Calculated properties

Bi$_7$CuNi$_8$Y$_8$ [F$\bar{4}$3m], (331)-oriented surface, no spin by r2SCAN → surface energy σ 1.25 J/m^2
Pt$_8$Sr$_8$Te$_9$O$_{47}$ [P1], no spin by r²SCANh → theoretical band gap 2.63 eV
Ca7V3N9 [P-1] by r2SCAN → density 3.39 g/cm^3, E$_{coh}$ 5.12 eV per atom
Ga1 Ge1 Tm2 [No. 11] by r2SCAN → density 9.07 g/cm^3, ΔE vs. competing phases -5 meV atom⁻¹, total density of states (TDOS) at E$_F$ 0.56 per eV per atom
SnHgCu$_2$Te$_2$Se$_2$ [Fmm2] by r²SCAN+rVV10 → formation energy -0.23 eV per atom
tin(IV) selenide [P2$_1$/c] by rev-vdW-DF2 → density 5.06 g/cm^3, ΔE vs. competing phases 78 meV atom⁻¹; vs experiment: SnSe2 (trigonal, P-3m1): density = 6.01 g/cm³
scheelite-type barium molybdate [I4$_1$/a], (001)-oriented surface by r2SCAN (remark: on (001), O next to Ba and Mo, H to O) → activation energy for H$_2$O* dissociation (this run's DFT functional) 0.70 eV, transition-state energy for H$_2$O dissociation with the trial's functional -0.02 eV, energy of H$_2$O fragments coadsorbed on neighboring sites, in the trial's functional -0.17 eV
MgLa$_2$BaO$_5$ [Immm] by r2SCAN → density 6.15 g/cm^3, ΔE vs. competing phases 20 meV atom⁻¹, E$_{coh}$ 6.18 eV per atom
MgIrB [P6222] by r²SCAN+rVV10 → elongation of the equilibrium morphology 1.07, flatness of the equilibrium crystal shape 1, proportion of the equilibrium particle surface occupied by the dominant facet type 33 %, mean surface energy of the equilibrium morphology 1.99 J/m^2, formation energy ΔE$_f$ for a 5 nm crystallite -0.282 eV per atom, equilibrium crystal shape (ECS) sphericity Ψ 0.97
stannite CdAg$_2$GeSe$_4$ by HSE06 → theoretical smallest valence-to-conduction band separation at the same k-point 0.87 eV, theoretical electronic band gap E$_g$ with SOC included 0.78 eV
hexagonal vanadium disilicide, (0001)-oriented surface by r2SCAN → surface energy σ 2.08 J/m^2
InZr$_2$N MAX phase, (10$\bar{1}$0)-oriented surface by the study of adsorption in HSE06+D4 (starting from r²SCAN's structures) → H adsorption energy (HSE06+D4) -0.79 eV
PdAg24Sn7 [Imm2] by r2SCAN → magnetic moment per atom 0.00 Bohr magnetons per atom
cesium hexafluorouranate(V) [R$\bar{3}$], (3$\bar{2}$$\bar{1}$2)-oriented surface by r²SCAN+rVV10 → surface energy σ 0.25 J/m^2
AlZrHf$_2$N [Cmcm], (130)-oriented surface by r2SCAN → work function 3.85 eV
sulvanite NbCu$_3$Te$_4$ [P$\bar{4}$3m], (100)-oriented surface by r²SCAN+rVV10 → ionisation energy 4.56 eV
Ba4GaO [P21/m] by r2SCAN → density 4.27 g/cm^3, ΔE vs. competing phases 38 meV atom⁻¹, E$_{coh}$ 3.36 eV per atom, total density of states (TDOS) at E$_F$ 0.46 per eV per atom
barium tetragermanate-type BaSi$_4$O$_9$ [P321], ion: Cu, by: interstitial, directions: 1 by r²SCAN (on a learned potential's structures, which DFT didn't relax again where its forces were small, with any size correction from that potential's own relaxations) → lowest energy barrier for long-range migration of interstitial Cu 1.386 eV
Pd$_7$Te [Fm$\bar{3}$m], (111)-oriented surface by PBEsol → surface energy σ 1.30 J/m^2
Ca$_4$Ni$_3$C$_3$N$_2$ [C2/m], Br interstitial by r2SCAN (remark: for that concentration alone) → Br binding energy (one added atom) 0.67 eV
InScTe$_3$ [Cmc2$_1$] by HSE06 → theoretical smallest valence-to-conduction band separation at the same k-point 1.27 eV
karrooite (magnesium dititanate) by r2SCAN → G-modulus 79 GPa, E-modulus 207 GPa; vs experiment: Young's modulus = 250 GPa (298 K)
rhenium dioxide trifluoride [Cmce], (221)-oriented surface by r²SCAN+rVV10 → surface energy σ 0.12 J/m^2
NbHf$_3$B$_4$ [Amm2] by r2SCAN → magnetic moment per atom 0.00 Bohr magnetons per atom
ScNaSi$_2$O$_6$ [C2/c] by HSE06 → theoretical smallest valence-to-conduction band separation at the same k-point 7.21 eV, density 3.19 g/cm^3, ΔE vs. competing phases -25 meV atom⁻¹
Al$_{18}$Hf$_{36}$BN$_{18}$ [P$\bar{6}$m2], no spin by r2SCAN → cell volume per atom 15.5 A^3/atom
ZrTe$_2$S [P2$_1$/m], (102)-oriented surface by rev-vdW-DF2 (remark: perhaps lowered by a distortion) → surface energy σ 0.27 J/m^2
AcCN$_2$Cl [P2$_1$/m], B incorporated on the C sublattice by the study of a defect in DD-RSH-CAM (with r²SCAN+rVV10's lattice and size correction) → depth of the defect donor level below the conduction band edge (DD-RSH-CAM functional) 4.46 eV, DD-RSH-CAM acceptor ionisation energy of the defect, measured from the valence band edge 1.92 eV, DD-RSH-CAM depth of the defect's deepest level from the nearer band edge 1.92 eV
Bi4MgTe7 [P-3m1] by HSE06+D3 → theoretical band gap 0.77 eV
LuLi$_3$Br$_6$ [C2] by r²SCAN+U ΔSCF, scaled to measurement → estimated energy of the first Ce³⁺ 4f–5d absorption band 3.44 eV
InCs$_3$O$_3$ [C2/m] by an optimally tuned hybrid with spin-orbit coupling → theoretical band gap 4.42 eV
In$_5$P$_3$Te$_3$ [Cm] by HSE06 → theoretical band gap 0.99 eV